DFT results

In₂GeTe (I4̄2d, no. 122), temperature: 300 by HSE06 (remark: k-mesh untested) => lattice thermal conductivity (LTC) along the highest-LTC direction, HSE06-BTE, 300 K 5.71 W/m·K, κL,avg (300 K, isotopically pure, BTE, HSE06) 5.57 W/m·K, phonon thermal conductivity along a at 300 K from the BTE with HSE06 force constants 5.71 W/m·K, κL along b at 300 K (BTE, HSE06) 5.71 W/m·K, lattice part of the thermal conductivity parallel to c at 300 K (Boltzmann transport theory, HSE06 hybrid DFT) 5.09 W/m·K
4H-ZnS by HSE06 => lattice thermal conductivity (LTC) along the highest-LTC direction, HSE06-BTE, 300 K 31.18 W/m·K
chalcopyrite CuGaTe2 (I-42d), temperature: 300 by HSE06 => lattice thermal conductivity (LTC) along the highest-LTC direction, HSE06-BTE, 300 K 10.28 W/m·K, κL,avg (300 K, isotopically pure, BTE, HSE06) 10.10 W/m·K, proportion of heat-carrying phonon scattering due to 4-phonon interactions at 300 K (Peierls-Boltzmann equation, HSE06 hybrid functional) 15.2 %, MFP below which phonons contribute 50% of κ_lat at 300 K (HSE06, BTE) 159.1 nm, phonon thermal conductivity along a at 300 K from the BTE with HSE06 force constants 9.73 W/m·K, κL along b at 300 K (BTE, HSE06) 9.73 W/m·K [measured: thermal conductivity = 0.064 W/(cm K) (chalcopyrite)]
ilmenite-type ZnGeO3 (R-3) by HSE06 => lattice thermal conductivity (LTC) along the highest-LTC direction, HSE06-BTE, 300 K 10.08 W/m·K, increase in lattice thermal conductivity on isotopic purification at 300 K (HSE06) 1.64 %
Rb3LaSb2O6 (P-3m1), temperature: 300 by HSE06 => lattice thermal conductivity (LTC) along the highest-LTC direction, HSE06-BTE, 300 K 1.64 W/m·K, κL,avg (300 K, isotopically pure, BTE, HSE06) 1.35 W/m·K, proportion of heat-carrying phonon scattering due to 4-phonon interactions at 300 K (Peierls-Boltzmann equation, HSE06 hybrid functional) 18.8 %, MFP below which phonons contribute 50% of κ_lat at 300 K (HSE06, BTE) 13.1 nm, phonon thermal conductivity along a at 300 K from the BTE with HSE06 force constants 1.64 W/m·K, κL along b at 300 K (BTE, HSE06) 1.64 W/m·K
rock-salt MgS (Fm-3m), temperature: 300 by HSE06 => lattice thermal conductivity (LTC) along the highest-LTC direction, HSE06-BTE, 300 K 15.70 W/m·K, κL,avg (300 K, isotopically pure, BTE, HSE06) 16.42 W/m·K, proportion of heat-carrying phonon scattering due to 4-phonon interactions at 300 K (Peierls-Boltzmann equation, HSE06 hybrid functional) 21.0 %, MFP below which phonons contribute 50% of κ_lat at 300 K (HSE06, BTE) 16.8 nm, phonon thermal conductivity along a at 300 K from the BTE with HSE06 force constants 15.70 W/m·K, κL along b at 300 K (BTE, HSE06) 15.70 W/m·K
CuTaO₃ (C2/m, no. 12) by HSE06 => lattice thermal conductivity (LTC) along the highest-LTC direction, HSE06-BTE, 300 K 6.93 W/m·K
Mg₂Ge₂Sb₃P (C2, no. 5), temperature: 300 by HSE06 => lattice thermal conductivity (LTC) along the highest-LTC direction, HSE06-BTE, 300 K 8.52 W/m·K, κL,avg (300 K, isotopically pure, BTE, HSE06) 8.26 W/m·K, proportion of heat-carrying phonon scattering due to 4-phonon interactions at 300 K (Peierls-Boltzmann equation, HSE06 hybrid functional) 11.2 %, MFP below which phonons contribute 50% of κ_lat at 300 K (HSE06, BTE) 167.6 nm, phonon thermal conductivity along a at 300 K from the BTE with HSE06 force constants 8.41 W/m·K, κL along b at 300 K (BTE, HSE06) 8.44 W/m·K